{"compound": "TaNb2P3", "space_group": "I41md", "method": "WC", "remark": "doubtful: it includes the strain energy of another functional's geometry", "ΔHf [eV per atom]": -1.06}
{"compound": "cubic MgPtPdSn intermetallic", "space_group": "F-43m", "method": "HSE06", "ΔHf [eV per atom]": -0.83}
{"compound": "orthorhombic Ni2CuAl3 intermetallic", "space_group": "Cmmm", "method": "r2SCAN+rVV10", "ΔHf [eV per atom]": -0.54}
{"compound": "orthorhombic Ti3Ru intermetallic", "space_group": "Cmcm", "method": "r2SCAN", "ΔHf [eV per atom]": -0.40}